Calculations on C4H12Cl2PtS2 (P21/c) (at 0.5 GPa) with vdW-DF-C09 yield a calculated minimum direct band gap of 2.503 eV.